Task: estimate the PET-MAD-S 1.6 (machine-learned potential) result for the (001) surface of Pd (palladium) (11.7 Å film).
Answer: surface energy γ 1.74 J m-2
When Pd (fcc, Fm-3m) is measured, the mean surface energy is 2.1 J/m².

Q: What does SCAN give for MgAl7P8 [P-4m2] (far pair) (remark: doubtful: the moment doesn't fit the electron count, so bands are partly filled on this k-mesh)?
A: The cell spin magnetic moment is 0.889 μ_B and the largest atomic spin magnetic moment is 0.049 μ_B.

Q: What does PBEsol give for the (001) surface of NaLaO2 (sodium lanthanum oxide) [I4_1/amd, tetragonal] (11.4 Å film)?
A: The VBM depth below vacuum is 3.23 eV.

Q: What does HSE06@PBE give for an isolated sheet of CdI2-type magnesium dibromide [P-3m1, trigonal] (3 layers)?
A: The electron affinity χ is 2.31 eV.